Simulation summary

r²SCAN predicts that the (20-1) surface plane of titanium nitride (Ti4N) (C2/m) has a WF of 4.2 eV.
r²SCAN predicts that intermetallic HfZrIr(111) surface (Fmmm) has a WF of 3.8 eV.
r²SCAN predicts that mercury(I) nitrate (P2_1) has a ρ of 5.65 g/cm3, a decomposition energy (negative if stable) of 15 meV per atom and a cohesive energy of 3.09 eV atom⁻¹.
RPBE predicts that intermetallic Pd7Au4Hg(001) surface (P-1) has a γ_surf of 0.8 J m-2.